Relaxed structures from a DFT study of interstitial Mn at the perfect screw dislocation in Si (Fd-3m)

They can include metastable forms and reference structures, such as a clean host or a free molecule. Learned potentials proposed many of the starting structures, and made any amorphous part.

The defect in the dipole's cell (MnSi576, charge +1, net moment 4 μB), relaxed in r2SCAN:
577
Lattice="20.3435 -18.8596 1.9249 19.8426 18.8596 -1.9245 0 0 15.3992" pbc="T T T"
Si 28.892 9.814 -0.957
Si 13.283 8.968 -0.692
Si 26.659 9.068 -0.738
Si 13.278 6.611 -0.627
Si 15.503 9.773 -0.551
Si 24.411 13.011 -0.575
Si 17.761 5.877 -0.461
Si 24.437 5.927 -0.534
Si 19.978 6.685 -0.45
Si 19.972 9.041 -0.493
Si 22.193 9.847 -0.535
Si 15.503 12.13 -0.519
Si 22.188 12.205 -0.484
Si 17.721 12.934 -0.443
Si 17.788 3.523 -0.321
Si 17.7 15.289 -0.312
Si 19.911 16.105 -0.29
Si 13.568 -0.453 0.048
Si 26.686 -0.383 0.045
Si 15.732 0.363 -0.03
Si 39.059 0.387 0.008
Si 19.848 18.457 -0.045
Si 5.596 0.441 0.081
Si 24.643 -3.51 0.403
Si 13.503 -2.812 0.359
Si 5.486 2.786 0.358
Si 34.537 3.484 0.395
Si 26.867 -2.71 0.549
Si 28.792 0.507 0.534
Si 32.317 2.677 0.533
Si 11.318 -3.702 0.644
Si 7.718 3.508 0.608
Si 11.306 -6.022 0.718
Si 7.711 5.883 0.704
Si 29.147 -6.671 0.842
Si 30.016 6.666 0.844
Si 30.021 9.027 0.919
Si 9.055 -6.686 1.043
Si 9.926 9.014 0.971
Si 9.925 6.65 1.05
Si 31.365 -5.91 1.187
Si 27.766 5.988 1.159
Si 12.162 9.756 1.192
Si 25.545 9.85 1.232
Si 31.362 -3.538 1.278
Si 12.203 2.677 1.35
Si 27.732 3.662 1.252
Si 14.409 5.844 1.344
Si 25.545 12.215 1.297
Si 6.763 -2.664 1.379
Si 16.63 6.645 1.44
Si 23.32 6.709 1.402
Si 16.625 9.002 1.39
Si 23.317 9.067 1.371
Si 18.845 9.807 1.432
Si 14.382 12.91 1.396
Si 4.544 -3.486 1.5
Si 33.589 -2.802 1.536
Si 25.547 2.787 1.535
Si 14.424 3.486 1.492
Si 21.101 5.905 1.48
Si 18.838 12.162 1.476
Si 21.056 12.969 1.465
Si 10.286 -0.55 1.603
Si 18.91 2.735 1.637
Si 21.12 3.549 1.614
Si 21.029 15.322 1.606
Si 33.516 -0.457 1.852
Si 23.322 -0.389 1.925
Si 2.196 0.416 1.907
Si 12.405 0.354 1.883
Si 18.984 0.385 1.9
Si 25.482 0.434 1.856
Si 35.728 0.362 1.926
Si 16.778 -0.433 1.951
Si 6.676 -0.339 2.028
Si 19.159 -16.122 2.181
Si 21.37 -15.306 2.202
Si 21.274 -3.543 2.211
Si 16.829 -2.785 2.185
Si 21.348 -12.951 2.333
Si 19.087 -6.701 2.339
Si 21.305 -5.897 2.35
Si 14.617 -3.59 2.289
Si 23.484 -2.729 2.259
Si 35.664 2.706 2.269
Si 4.361 3.574 2.285
Si 16.888 -12.215 2.374
Si 23.567 -12.149 2.408
Si 16.877 -9.859 2.424
Si 23.565 -9.791 2.441
Si 19.098 -9.056 2.381
Si 14.631 -5.945 2.42
Si 14.665 -13.016 2.467
Si 25.79 -6.63 2.517
Si 10.154 -2.774 2.511
Si 12.414 -9.092 2.622
Si 25.785 -8.986 2.579
Si 12.416 -6.743 2.629
Si 28.042 -3.497 2.591
Si 31.156 3.501 2.572
Si 28.027 -5.866 2.705
Si 8.813 2.867 2.655
Si 31.154 5.862 2.701
Si 8.71 0.561 2.932
Si 28.893 9.83 2.898
Si 7.934 -5.866 3.034
Si 28.749 0.608 2.988
Si 11.059 5.848 3.043
Si 32.513 -6.754 3.109
Si 28.904 2.914 3.114
Si 26.655 6.721 3.141
Si 26.661 9.078 3.134
Si 7.946 -3.497 3.154
Si 30.25 -2.77 3.214
Si 11.061 3.481 3.183
Si 13.285 6.63 3.23
Si 13.28 8.99 3.164
Si 24.433 5.937 3.325
Si 15.505 9.778 3.3
Si 22.191 9.839 3.311
Si 15.5 12.135 3.332
Si 24.409 12.999 3.263
Si 17.755 5.869 3.387
Si 19.975 6.678 3.396
Si 19.97 9.034 3.355
Si 22.187 12.196 3.363
Si 17.719 12.939 3.409
Si 34.716 -3.593 3.452
Si 3.395 -2.718 3.483
Si 15.563 2.698 3.475
Si 17.778 3.513 3.526
Si 24.439 3.583 3.456
Si 17.696 15.295 3.543
Si 36.928 -2.786 3.555
Si 22.232 2.769 3.562
Si 19.907 16.107 3.566
Si 3.241 -0.378 3.821
Si 36.89 -0.433 3.797
Si 26.719 -0.346 3.756
Si 15.608 0.356 3.83
Si 22.267 0.419 3.829
Si 39.092 0.385 3.842
Si 19.839 18.457 3.835
Si 13.382 -0.459 3.931
Si 20.085 -0.405 3.856
Si 5.407 0.436 3.899
Si 32.507 0.364 3.871
Si 22.495 -16.094 4.101
Si 18.037 -15.342 4.141
Si 17.947 -3.571 4.126
Si 20.156 -2.756 4.104
Si 24.629 -3.493 4.246
Si 13.491 -2.803 4.209
Si 30.396 -0.558 4.152
Si 5.473 2.794 4.21
Si 18.01 -12.986 4.278
Si 24.688 -12.932 4.335
Si 20.23 -12.18 4.268
Si 20.221 -9.823 4.309
Si 15.754 -6.725 4.332
Si 22.435 -6.661 4.3
Si 17.972 -5.925 4.257
Si 34.527 3.493 4.253
Si 13.543 -12.236 4.437
Si 15.759 -9.081 4.365
Si 22.443 -9.02 4.351
Si 24.657 -5.855 4.396
Si 26.848 -2.674 4.367
Si 32.306 2.687 4.395
Si 26.91 -12.152 4.507
Si 13.54 -9.884 4.502
Si 26.911 -9.798 4.519
Si 11.258 -3.526 4.458
Si 7.658 3.683 4.495
Si 11.266 -5.9 4.554
Si 7.67 6.002 4.569
Si 29.148 -6.69 4.693
Si 30.017 6.666 4.69
Si 29.14 -9.048 4.766
Si 9.93 9.021 4.821
Si 30.021 9.026 4.765
Si 9.051 -6.666 4.9
Si 9.922 6.664 4.895
Si 31.4 -6.024 5.015
Si 27.789 5.932 5.033
Si 31.412 -3.704 5.082
Si 27.779 3.575 5.124
Si 12.161 9.767 5.064
Si 25.53 9.874 5.083
Si 6.773 -2.696 5.199
Si 12.214 2.648 5.228
Si 14.409 5.832 5.195
Si 16.627 9 5.239
Si 23.311 9.071 5.223
Si 25.531 12.227 5.152
Si 4.551 -3.503 5.337
Si 14.433 3.469 5.348
Si 21.094 5.91 5.332
Si 16.631 6.641 5.291
Si 23.31 6.715 5.255
Si 18.849 9.805 5.281
Si 18.844 12.162 5.323
Si 14.383 12.91 5.252
Si 21.064 12.971 5.313
Si 33.596 -2.812 5.38
Si 25.565 2.797 5.38
Si 8.691 0.531 5.453
Si 18.903 2.737 5.486
Si 21.112 3.555 5.465
Si 21.04 15.328 5.452
Si 33.664 -0.454 5.704
Si 6.572 -0.372 5.733
Si 18.967 0.386 5.736
Si 25.617 0.449 5.666
Si 16.778 -0.434 5.761
Si 23.414 -0.376 5.762
Si 2.201 0.414 5.809
Si 35.83 0.361 5.774
Si 12.303 0.323 5.878
Si 19.169 -16.125 6.027
Si 21.38 -15.314 6.049
Si 16.825 -2.784 6.028
Si 14.614 -3.593 6.136
Si 21.279 -3.534 6.063
Si 23.491 -2.718 6.112
Si 35.679 2.702 6.108
Si 4.359 3.572 6.141
Si 21.355 -12.959 6.181
Si 16.886 -12.21 6.226
Si 19.099 -9.051 6.234
Si 19.09 -6.696 6.192
Si 21.309 -5.89 6.201
Si 14.665 -13.011 6.325
Si 23.573 -12.156 6.258
Si 16.878 -9.853 6.276
Si 23.564 -9.801 6.29
Si 14.632 -5.947 6.261
Si 12.409 -9.084 6.445
Si 25.791 -9.02 6.421
Si 12.409 -6.728 6.432
Si 25.783 -6.659 6.357
Si 28.005 -3.512 6.402
Si 8.822 2.754 6.362
Si 31.128 3.491 6.429
Si 28.008 -5.877 6.544
Si 10.164 -2.883 6.505
Si 30.374 -0.592 6.644
Si 31.138 5.859 6.551
Si 28.89 9.822 6.745
Si 10.268 -0.577 6.781
Si 7.918 -5.862 6.893
Si 30.251 -2.897 6.921
Si 11.042 5.845 6.886
Si 32.509 -6.741 6.995
Si 7.917 -3.496 7.033
Si 28.902 2.804 7.033
Si 11.03 3.477 7.005
Si 26.642 6.749 6.961
Si 13.283 8.967 7.012
Si 26.653 9.092 6.969
Si 13.279 6.611 7.075
Si 15.504 9.773 7.149
Si 24.413 13.007 7.126
Si 17.762 5.877 7.241
Si 24.433 5.939 7.17
Si 19.973 9.041 7.209
Si 22.194 9.847 7.166
Si 15.503 12.13 7.182
Si 22.189 12.205 7.217
Si 34.711 -3.595 7.303
Si 3.415 -2.722 7.326
Si 15.58 2.706 7.335
Si 24.439 3.585 7.296
Si 19.98 6.685 7.252
Si 17.722 12.933 7.257
Si 36.921 -2.785 7.413
Si 22.232 2.771 7.406
Si 17.79 3.523 7.382
Si 17.701 15.288 7.389
Si 19.912 16.105 7.41
Si 32.393 0.319 7.577
Si 22.28 0.42 7.65
Si 3.373 -0.378 7.683
Si 20.076 -0.402 7.695
Si 26.621 -0.386 7.676
Si 36.878 -0.436 7.684
Si 15.736 0.365 7.675
Si 39.065 0.386 7.711
Si 19.849 18.456 7.66
Si 13.571 -0.452 7.751
Si 5.597 0.44 7.782
Si 28.722 0.567 7.81
Si 22.49 -16.093 7.963
Si 18.045 -15.338 7.985
Si 17.942 -3.564 7.975
Si 20.153 -2.753 7.953
Si 18.015 -12.985 8.124
Si 20.233 -12.18 8.113
Si 22.433 -6.667 8.148
Si 17.966 -5.92 8.107
Si 24.631 -3.511 8.091
Si 13.505 -2.81 8.06
Si 5.487 2.785 8.059
Si 34.527 3.472 8.087
Si 24.69 -12.932 8.195
Si 20.222 -9.825 8.156
Si 15.754 -9.08 8.216
Si 22.443 -9.023 8.198
Si 15.746 -6.723 8.184
Si 24.655 -5.869 8.24
Si 26.848 -2.704 8.223
Si 32.308 2.647 8.204
Si 13.528 -12.225 8.287
Si 13.525 -9.861 8.348
Si 11.319 -3.7 8.344
Si 7.718 3.508 8.308
Si 26.905 -12.133 8.405
Si 26.907 -9.783 8.396
Si 11.308 -6.018 8.419
Si 7.711 5.883 8.403
Si 29.143 -6.68 8.535
Si 30.019 6.677 8.542
Si 29.143 -9.042 8.617
Si 30.024 9.035 8.619
Si 9.056 -6.68 8.744
Si 9.926 9.015 8.671
Si 9.925 6.651 8.75
Si 31.365 -5.929 8.871
Si 31.364 -3.565 8.94
Si 27.747 3.703 8.928
Si 27.765 6.02 8.863
Si 12.16 9.763 8.894
Si 25.545 9.853 8.945
Si 14.408 5.845 9.046
Si 25.545 12.217 9.005
Si 6.764 -2.665 9.079
Si 12.203 2.678 9.05
Si 16.63 6.647 9.14
Si 23.32 6.714 9.107
Si 16.625 9.003 9.091
Si 23.317 9.07 9.075
Si 18.846 9.807 9.133
Si 14.38 12.913 9.095
Si 4.546 -3.489 9.201
Si 33.583 -2.809 9.228
Si 25.567 2.816 9.223
Si 14.424 3.487 9.193
Si 21.102 5.907 9.185
Si 18.838 12.163 9.176
Si 21.056 12.969 9.166
Si 10.286 -0.549 9.303
Si 18.914 2.737 9.342
Si 21.124 3.551 9.32
Si 21.029 15.322 9.306
Si 33.486 -0.464 9.516
Si 25.512 0.462 9.531
Si 23.35 -0.379 9.628
Si 2.196 0.416 9.609
Si 12.404 0.355 9.584
Si 18.988 0.387 9.613
Si 35.707 0.356 9.611
Si 16.781 -0.431 9.66
Si 6.677 -0.34 9.728
Si 19.159 -16.123 9.881
Si 21.37 -15.307 9.903
Si 21.28 -3.539 9.911
Si 16.832 -2.784 9.888
Si 21.348 -12.952 10.033
Si 19.089 -6.7 10.039
Si 21.308 -5.894 10.049
Si 14.619 -3.588 9.991
Si 23.493 -2.723 9.957
Si 35.657 2.7 9.962
Si 4.362 3.574 9.985
Si 16.884 -12.219 10.072
Si 23.566 -12.151 10.108
Si 16.876 -9.861 10.123
Si 23.563 -9.794 10.14
Si 19.098 -9.056 10.081
Si 14.633 -5.943 10.12
Si 14.66 -13.025 10.161
Si 25.784 -6.638 10.211
Si 10.154 -2.772 10.212
Si 31.167 3.484 10.246
Si 12.416 -9.087 10.322
Si 25.782 -8.991 10.277
Si 12.418 -6.739 10.33
Si 28.017 -3.515 10.262
Si 28.827 0.564 10.266
Si 28.018 -5.88 10.397
Si 8.813 2.867 10.355
Si 31.156 5.849 10.389
Si 8.711 0.562 10.632
Si 28.895 9.829 10.6
Si 7.935 -5.865 10.736
Si 28.922 2.852 10.745
Si 11.058 5.849 10.743
Si 32.507 -6.744 10.812
Si 26.667 9.071 10.848
Si 7.947 -3.496 10.856
Si 30.231 -2.828 10.855
Si 11.06 3.483 10.883
Si 13.282 6.635 10.93
Si 26.665 6.709 10.855
Si 13.277 8.997 10.866
Si 24.438 5.938 11.029
Si 15.503 9.781 10.999
Si 22.19 9.841 11.014
Si 15.497 12.138 11.032
Si 24.408 13.001 10.967
Si 34.711 -3.591 11.149
Si 17.754 5.87 11.088
Si 19.973 6.68 11.098
Si 19.969 9.036 11.056
Si 22.186 12.198 11.065
Si 17.716 12.941 11.108
Si 3.395 -2.719 11.183
Si 15.562 2.698 11.175
Si 17.777 3.514 11.227
Si 24.453 3.585 11.151
Si 17.693 15.297 11.241
Si 36.924 -2.785 11.253
Si 22.245 2.769 11.266
Si 19.904 16.109 11.265
Si 26.819 -0.353 11.387
Si 30.359 -0.582 11.539
Si 3.242 -0.379 11.522
Si 36.869 -0.432 11.491
Si 15.604 0.356 11.532
Si 22.303 0.419 11.539
Si 39.078 0.385 11.54
Si 19.833 18.458 11.532
Si 13.379 -0.459 11.632
Si 20.109 -0.403 11.565
Si 32.483 0.345 11.556
Si 5.407 0.436 11.599
Si 22.495 -16.094 11.802
Si 18.032 -15.345 11.839
Si 17.952 -3.57 11.827
Si 20.164 -2.755 11.806
Si 24.642 -3.49 11.943
Si 13.49 -2.803 11.909
Si 5.473 2.795 11.91
Si 34.521 3.483 11.95
Si 18.008 -12.989 11.976
Si 24.688 -12.932 12.035
Si 20.228 -12.18 11.967
Si 20.221 -9.822 12.008
Si 15.756 -6.726 12.032
Si 22.439 -6.658 11.999
Si 17.974 -5.924 11.957
Si 13.543 -12.241 12.132
Si 15.759 -9.083 12.064
Si 22.445 -9.018 12.05
Si 24.665 -5.853 12.094
Si 26.87 -2.677 12.065
Si 32.298 2.67 12.082
Si 26.911 -12.151 12.207
Si 13.54 -9.888 12.199
Si 26.911 -9.795 12.219
Si 11.258 -3.526 12.159
Si 7.658 3.685 12.195
Si 11.266 -5.9 12.255
Si 7.67 6.004 12.269
Si 29.146 -6.684 12.391
Si 30.032 6.651 12.384
Si 29.14 -9.044 12.465
Si 9.929 9.026 12.522
Si 30.021 9.016 12.463
Si 9.051 -6.666 12.602
Si 9.922 6.667 12.595
Si 31.392 -6 12.717
Si 27.823 5.877 12.729
Si 31.401 -3.67 12.776
Si 27.817 3.48 12.82
Si 12.157 9.78 12.764
Si 25.531 9.871 12.787
Si 6.772 -2.696 12.899
Si 12.212 2.648 12.927
Si 14.407 5.832 12.893
Si 16.625 9.001 12.938
Si 23.312 9.069 12.924
Si 25.532 12.226 12.854
Si 4.551 -3.502 13.039
Si 14.431 3.47 13.046
Si 21.094 5.909 13.032
Si 16.629 6.642 12.99
Si 23.311 6.712 12.956
Si 18.847 9.807 12.981
Si 18.842 12.164 13.022
Si 14.381 12.914 12.953
Si 21.062 12.973 13.013
Si 33.593 -2.81 13.079
Mn 28.783 0.523 13.109
Si 25.576 2.79 13.079
Si 8.69 0.532 13.153
Si 18.904 2.737 13.184
Si 21.114 3.554 13.163
Si 21.039 15.33 13.151
Si 33.629 -0.455 13.409
Si 6.571 -0.372 13.433
Si 18.969 0.385 13.431
Si 25.719 0.448 13.365
Si 16.779 -0.436 13.458
Si 23.478 -0.389 13.464
Si 2.197 0.415 13.506
Si 35.805 0.36 13.47
Si 12.299 0.323 13.577
Si 19.165 -16.125 13.726
Si 21.377 -15.314 13.748
Si 16.824 -2.786 13.726
Si 14.614 -3.595 13.835
Si 21.289 -3.533 13.764
Si 23.511 -2.727 13.817
Si 35.674 2.702 13.808
Si 4.358 3.574 13.84
Si 21.354 -12.958 13.88
Si 16.884 -12.214 13.925
Si 19.1 -9.052 13.933
Si 19.093 -6.695 13.892
Si 21.314 -5.889 13.902
Si 14.661 -13.018 14.022
Si 23.574 -12.155 13.958
Si 16.877 -9.856 13.975
Si 23.567 -9.798 13.989
Si 14.631 -5.949 13.96
Si 12.41 -9.09 14.143
Si 25.794 -9.016 14.122
Si 12.408 -6.733 14.131
Si 25.789 -6.652 14.059
Si 28.018 -3.499 14.114
Si 8.822 2.754 14.061
Si 31.138 3.471 14.131
Si 28.015 -5.869 14.246
Si 10.163 -2.883 14.204
Si 31.139 5.846 14.253
Si 10.266 -0.578 14.482
Si 7.918 -5.862 14.594
Si 30.262 -2.872 14.638
Si 11.042 5.846 14.585
Si 32.501 -6.723 14.699
Si 7.916 -3.497 14.733
Si 30.388 -0.554 14.663
Si 11.029 3.478 14.705
Si 26.655 6.715 14.651
Si 28.945 2.709 14.798
Si 34.708 -3.592 15.005
Si 3.413 -2.719 15.025
Si 15.579 2.705 15.032
Si 24.443 3.571 15.001
Si 36.918 -2.783 15.112
Si 22.232 2.765 15.101
Si 22.296 0.414 15.336
Si 32.444 0.357 15.335
Si 3.371 -0.375 15.38
Si 20.084 -0.406 15.381
Si 36.868 -0.433 15.38
Si 22.489 -16.091 15.662
Si 18.042 -15.339 15.684
Si 17.941 -3.566 15.672
Si 20.154 -2.755 15.65
Si 18.014 -12.985 15.823
Si 20.232 -12.18 15.812
Si 22.437 -6.665 15.85
Si 17.965 -5.922 15.806
Si 24.69 -12.93 15.895
Si 20.223 -9.824 15.856
Si 15.752 -9.083 15.915
Si 22.444 -9.022 15.898
Si 15.745 -6.726 15.883
Si 24.661 -5.868 15.944
Si 13.53 -12.234 15.988
Si 13.523 -9.868 16.048
Si 26.905 -12.13 16.105
Si 26.909 -9.779 16.097
Si 29.144 -9.036 16.318
